{"compound": "AgCuW", "system": "(100) film, roughly 11 angstroms thick", "method": "DFT-r2SCAN", "DOS within ~0.2 eV of E_F [states/eV per atom]": 0.590}
{"compound": "Al2Co3Mo3", "space_group": "No. 155", "system": "(10-10) facet, 6.0 Å thick layer", "method": "DFT-HSE06", "DOS within ~0.2 eV of E_F [states/eV per atom]": 0.565}
{"compound": "MgZrNi2", "system": "(110) film, about 9 Å thick, with Zn for the outermost Mg", "method": "DFT-PBEsol", "DOS within ~0.2 eV of E_F [states/eV per atom]": 0.717}
{"compound": "PtTa8", "space_group": "No. 69", "system": "(001) facet, 20.5 Å thick layer", "method": "DFT-PBEsol", "DOS within ~0.2 eV of E_F [states/eV per atom]": 0.976}
{"compound": "Al5Pd2Zr", "space_group": "No. 139", "system": "(100) facet, 4.1 Å thick layer", "method": "r2SCAN+D3(BJ)-ATM", "DOS within ~0.2 eV of E_F [states/eV per atom]": 0.620}
{"compound": "FeSiY", "space_group": "No. 129", "system": "(100) facet, 10.0 Å thick layer", "method": "BEEF-vdW", "DOS within ~0.2 eV of E_F [states/eV per atom]": 0.909, "DOS spin polarization near E_F [%]": -40.52, "largest local spin magnetic moment μ_spin [Bohr magnetons]": 1.499}
{"compound": "VSnS4", "space_group": "C2/m", "system": "sheet, 2 layers", "method": "r2SCAN+D3(BJ)", "DOS within ~0.2 eV of E_F [states/eV per atom]": 0.269, "DOS spin polarization near E_F [%]": 81.87, "largest local spin magnetic moment μ_spin [Bohr magnetons]": 1.153}
{"compound": "As2SbSn4", "space_group": "No. 121", "system": "(101) facet, 10.5 Å thick layer", "method": "DFT-PBEsol", "DOS within ~0.2 eV of E_F [states/eV per atom]": 0.524}
{"compound": "InLaNi2", "space_group": "No. 166", "system": "(11-20) facet, 8.8 Å thick layer", "method": "MS-PBEl", "DOS within ~0.2 eV of E_F [states/eV per atom]": 0.742}
{"compound": "GeNdSc", "space_group": "No. 139", "method": "DFT-PBEsol", "DOS within ~0.2 eV of E_F [states/eV per atom]": 2.400, "DOS spin polarization near E_F [%]": 82.66, "largest local spin magnetic moment μ_spin [Bohr magnetons]": 3.436}
{"compound": "Ga3Re", "space_group": "No. 136", "system": "(100) facet, 12.9 Å thick layer", "method": "DFT-r2SCAN", "DOS within ~0.2 eV of E_F [states/eV per atom]": 0.485}
{"compound": "Mg2Pd3Pt", "space_group": "No. 65", "system": "(010) facet, 12.1 Å thick layer", "method": "HSEsol", "remark": "doubtful", "DOS within ~0.2 eV of E_F [states/eV per atom]": 0.305}